First-principles data

acetylacetone (enol) adsorbed on Ge(110), with one H on each top Ge atom, coverage 0.74 per nm², intact by ωB97M-V//r2SCAN+rVV10 (remark: not checked against measurements) => adsorption energy E_ads (negative = exothermic) -0.47 eV